| Formula | Case | Theory | Remark | Common logarithm of k_des in s⁻¹ for the volatile product at 250 °C |
|---|---|---|---|---|
| amorphous SiO₂ with 4.1×10¹⁴ OH/cm² | reaction O-H* + Ru(EtCp)2 → O-Ru(EtCp)* + EtCpH (Ru(EtCp)2 = bis(ethylcyclopentadienyl)ruthenium) at a full inhibitor layer of 2,2,6,6-tetramethyl-3,5-heptanedione (enol) (bound by Hthd + OH* → C11H19O2* + H2O; 1.4 per nm²), less one molecule per cell,, at a gas pressure of 10 Pa, in a 1.45 nm² simulation cell | transition-state theory on HSE06-D3(BJ)//r2SCAN+rVV10 | not checked against measurements; one patch of a glass that a learned potential made; the slab has a lower form; with estimated vibrations | 0.1 |